Calculated properties

1. protonolysis reaction Ta(OH)3Br2(g) + H2O(g) → Ta(OH)4Br(g) + HBr(g): PBE0-D3(BJ)//ωB97X-D3(BJ) (remark: the same calculation in ωB97M-V missed its lab check on activation energies) transition-state enthalpy at 298 K (relative to the separated reactants, singlet path, step 1 of 2) -15.4 kJ/mol
2. bare Si(100) in the buckled-dimer p(2×2) phase, reaction Sn(NMe2)4 → Sn(NMe2)3* + NMe2* (dissociative adsorption), 1.18 nm² surface cell: r²SCAN+rVV10 (remark: this method missed its lab check on barriers; a lower path may exist; no saddle was found; the barrier from the intact adsorbed state is unknown) activation barrier (from the start of the path) 0.00 eV
3. monoclinic gallium oxide, lithium replacing gallium (LiGa), charge +1, spin 3/2, on the Ga site with 4 O at a mean 1.84 Å, about Cs symmetry, nucleus: O with 3 Ga at 1.85 to 2.01 Å, 4.91 Å from the atom with the most spin, mean of 2 alike: r²SCAN on HSE06 geometries (remark: the ground state is unsure) quadrupole coupling eQVzz/h of ¹⁷O 2.46 MHz, net spin on the atom (in its Voronoi cell) 0.175 electrons
4. wurtzite AlN (space group P63mc), Ge on Al's site next to a vacancy of Al, charge +1, spin 3/2, about Cs symmetry, nucleus: N with 3 Al at 1.88 to 1.89 Å, with the most spin, mean of 2 alike: hybrid DFT (HSE06) net p spin on the atom (in its PAW sphere) 0.516 electrons
5. HfO2/nitrided SiO2 on Si(001), Hf atom (bonded to 5 O at 1.94 to 2.29 Å and 1 N at 2.19 Å; 1.7 Å into the amorphous HfO2 from the SiO2/HfO2 interface nearest the channel's upper face) in a stack: hybrid DFT (HSE06) (remark: one small model of the interface) intrinsic-atomic-orbital (IAO) charge of Hf (ground state) 1.58 e
6. the aqueous cleavage of the Ge-O bond of Ge(GeH3)2(OH)-OGeH3 (a cluster model of germanium's native oxide) by HF, 3 further explicit waters, etchant at 1 mol/L, associative path: PBE0-D3(BJ)/SMD//B3LYP-D4 (remark: this method missed its lab check) Gibbs energy barrier at 25 °C (largest rise from the reactants or any minimum reached first) 53.1 kJ/mol, log10 of the Eyring rate per bond in s⁻¹ (25 °C, 1 mol/L of etchant) 3.5
7. β-Ga2O3 (C2/m) with Re on 4.17% of the Ga sites (1.6×10²¹ cm⁻³), periodic array of neutral dopants, site beside 6 O, at the undoped r2SCAN lattice, site symmetry m, no spin-orbit coupling: LAK on r²SCAN geometries (remark: not checked against measurements; dopant states pin the Fermi level, so the carrier count is an estimate) calculated mean energy of the majority-spin impurity band in the gap (above the valence band edge) 2.42 eV, calculated bottom of the majority-spin impurity band in the gap (above the valence band edge) 2.19 eV, calculated top of the majority-spin impurity band in the gap (above the valence band edge) 2.67 eV, filling of the majority-spin impurity band in the gap 100 %, share on Re of the majority-spin impurity band in the gap 77 %, share on Re's neighbors of the majority-spin impurity band in the gap 15 %
8. intermediate of the gas-phase ligand exchange NiCp(NO) + AlCl3 → NiCl(NO) + AlCpCl2, spin singlet, original and newly formed bonds coexisting: ωB97M-V//ωB97X-D3(BJ) (remark: not checked against measurements; spin-contaminated) enthalpy at 298 K relative to the separated reactants -42.6 kJ/mol
9. amorphous indium gallium oxide with an atomic In:Ga ratio of 1:2, Ga atom (bonded to 4 O; 3.69 Å from the defect) at an O vacancy (charge +2; the missing O was bonded to 3 Ga; nearest metals Ga at 2.0 Å, Ga at 2.1 Å, Ga at 2.2 Å, In at 3.2 Å and Ga at 3.7 Å): DFT (r2SCAN) (remark: such values missed their lab check; a learned potential made the glass; includes a lasting rearrangement of the glass) quadrupole coupling C_Q of ⁷¹Ga -20.9 MHz, field-gradient asymmetry η 0.38
10. wurtzite GaN with Sr on 8.33% of the cation sites and Sn on 8.33% of the cation sites, stress-free, one quasi-random Ga40Sr4Sn4N48 cell, single domain: r²SCAN+rVV10 (remark: not checked against measurements) piezoelectric constant e33 0.79 C/m², piezoelectric constant e31 -0.42 C/m², piezoelectric constant e15 -0.36 C/m², piezoelectric constant e31,f of a clamped film -0.67 C/m²
11. thermal ALD of HfSi on Si-terminated HfSi(210) (axes b < c < a) from HfI4, then SiHCl3, then H2, doses: 10 Pa for 2 s then 100 Pa for 10 s then 100 Pa for 10 s, with 5 s purges: a mean-field microkinetic model on rev-vdW-DF2 (worse than guessing on published processes) (remark: this model missed its lab check; some by-products' volatility is assumed; self-limited growth) net Hf growth per cycle (400 °C) 0.99 atoms/nm², net Si growth per cycle (400 °C) 0.96 atoms/nm²
12. amorphous In-Ga-Zn-O (In:Ga:Zn = 2:1:3), O atom (bonded to 2 In and 2 Zn; 3.29 Å from the defect) at interstitial H (charge +1; as a hydroxyl; nearest metals In at 2.5 Å, In at 2.7 Å, In at 2.8 Å, Zn at 2.9 Å and Zn at 3.1 Å): DFT (r2SCAN) (remark: such values missed their lab check; a learned potential made the glass) quadrupole coupling C_Q of ¹⁷O -2.83 MHz, field-gradient asymmetry η 0.23
13. interstitial O near SiO2 on Si-strained Si0.5Ge0.5(001), 8.6 Å into the Si0.5Ge0.5 from interface 1, bonded to 2 Si at charge 0, Fermi level at the VBM of Si0.5Ge0.5, against O2 molecules: hybrid DFT (HSE06) (remark: one site in one model; not converged with the cell's size; not checked against measurements) formation energy (charge 0) -2.86 eV
14. cubic SrTiO3 (Pm-3m) with Mo on 12.5% of the Ti sites (2.1×10²¹ cm⁻³), periodic array of neutral dopants, at the undoped r2SCAN lattice, no spin-orbit coupling: LAK on r²SCAN geometries (remark: not checked against measurements; its carriers are neither clearly free nor bound) calculated mean energy of the majority-spin Mo d level in the gap (above the valence band edge) 2.25 eV, calculated bottom of the majority-spin Mo d level in the gap (above the valence band edge) 1.82 eV, calculated top of the majority-spin Mo d level in the gap (above the valence band edge) 2.47 eV, filling of the majority-spin Mo d level in the gap 63 %, share on Mo of the majority-spin Mo d level in the gap 62 %
15. pristine (111) facet of Ag, ordered monolayer of the sulfonic acid C12H26O3S (R-SO3H → RSO3* + ½ H2, R = dodecyl), 4.63 molecules per square nanometre, with 1 in the computational cell: optB88-vdW on rev-vdW-DF2 geometries (remark: not checked against measurements; noisy by about 0.05 eV) work function of the uncoated surface 4.80 eV
16. β-Si3N4(10-10) with 4.5 NH2 and 4.5 NH per nm², band of the N-H stretch of NH bonded to two Si (2 modes per cell) at the reacting site after the step N-H* + HfCl4 → N-HfCl3* + HCl, 1.3 nm² cell: rev-vdW-DF2 (remark: not checked against measurements; the product may have lower forms) infrared intensity (per cell, field normal to the surface) 6.2 km/mol
17. amorphous gallium zinc oxide with an atomic Ga:Zn ratio of 2:1, O atom (bonded to 3 Ga; 2.75 Å from the defect) at an O vacancy holding one H (charge -1; as H on metal; the missing O was bonded to 3 Ga; nearest metals Ga at 1.7 Å, Ga at 1.8 Å, Ga at 2.2 Å, Zn at 2.9 Å and Ga at 3.1 Å): HSE06 on r²SCAN geometries (remark: such values missed their lab check; a learned potential made the glass; metals trap two of the electrons) quadrupole coupling C_Q of ¹⁷O 6.03 MHz
18. carbon (space group Fd-3m), chromium substitutional (CrC), charge -1, spin 1/2, about D2d symmetry, nucleus: Cr with 12 C at 1.78 to 2.57 Å, part of the defect and with the most spin: hybrid DFT (HSE06) net spin on the atom (in its Voronoi cell) 0.949 electrons, net s spin on the atom (in its PAW sphere) 0.043 electrons, net p spin on the atom (in its PAW sphere) -0.003 electrons, net d spin on the atom (in its PAW sphere) 0.970 electrons
19. HfO2 in non-crystalline form, reaction Hf-O + H2S → Hf-SH + H-O of one molecule with one Hf-O bond, at one 2.08 Å bond selected for low transition-state and product energies, attacked Hf coordinated by 6 O, leaving O by 3 Hf, Hf–O–Hf angles of 106° and 147° to the breaking bond: r²SCAN+rVV10 (remark: this method missed its lab check on reaction energies; a learned potential made the glass; other bonds change too; the search is unsure in glasses with a metal; the attacked bond doesn't fully break) reaction energy (from the free gas and the empty glass, negative if favourable) 0.03 eV
20. SH/H-terminated Ge(100)-(2×1) (one of each per dimer, all SH on the same side of the dimer row), band of the Ge-S stretch of SH bonded to Ge (one mode per cell) at the reacting site after the step S-H* + MoO2Cl2 → S-MoO2Cl* + HCl, 1.3 nm² supercell: r²SCAN+rVV10 (remark: the product may have lower forms) harmonic wavenumber 380 cm-1, harmonic wavenumber with D in place of H 372 cm-1
21. Si-Si bond cleavage in Si(SiH3)2F-SiH3 (a cluster model of silicon) by NH2O⁻ in aqueous solution, associative attack at 1 molar etchant, with 3 more water molecules included explicitly: PBE0-D3(BJ)/SMD//B3LYP-D4 (remark: this method missed its lab check) Gibbs energy of the first intermediate relative to the separated reactants (adduct, 25 °C) -10.0 kJ/mol, Gibbs energy of the second transition state relative to the separated reactants (Si-O forms, 25 °C) 13.6 kJ/mol, Gibbs energy of the second intermediate relative to the separated reactants (adduct, 25 °C) 4.0 kJ/mol, Gibbs energy of the third transition state relative to the separated reactants (Si-Si breaks, 25 °C) 36.8 kJ/mol, Gibbs energy of the third intermediate relative to the separated reactants (with the bond broken and a new group on the center, 25 °C) 3.1 kJ/mol, Gibbs energy of the fourth transition state relative to the separated reactants (H transfer, 25 °C) 7.6 kJ/mol
22. divanadium nitride (space group P-31m), potassium diffusing by the vacancy mechanism, at a V lattice site with a paired V vacancy, rich limits bounded by the pure elements or by spontaneously forming vacancies, no competing compounds included: optB86b-vdW on r²SCAN geometries (remark: the same calculation in r2SCAN missed its lab check; diffusion in real samples may be far faster) activation energy of diffusion with equilibrium vacancies (V-rich) 4.60 eV, activation energy of diffusion with equilibrium vacancies (N-rich) 2.95 eV
23. rutile TiO2 (space group P42/mnm), Al on Ti's site next to F on O's site, charge -1, spin 1/2, about C1 symmetry: DD-PBE0 on HSE06 geometries net spin on all the Al atoms 0.00 electrons, net spin on all the F atoms 0.00 electrons, net spin on all the O atoms 0.03 electrons, net spin on all the Ti atoms 0.97 electrons
24. amorphous In-Ga-Zn oxide (In:Ga:Zn = 4:2:3), O atom (bonded to 2 In and 1 Zn; 2.99 Å from the defect) at an O vacancy with one H 3.4 Å away (charge -1; as H on metal; the missing O was bonded to 1 In, 1 Ga and 2 Zn; the metals nearest to the vacant site are In at 1.4 Å, In at 2.1 Å, In at 2.1 Å, Zn at 3.0 Å and Ga at 3.4 Å): DFT (r2SCAN) (remark: not checked against measurements; a learned potential made the glass; metals trap two of the electrons, and in HSE06 such forms are almost never as stable as charge +1; without the cell's charged background, about 0.2 eV higher per unit of positive charge; with the core hole its sign may differ) initial-state O 1s binding-energy shift (relative to its element's mean in the defect-free film) -0.33 eV, initial-state O 1s binding-energy shift (relative to the same atom without the defect) -0.04 eV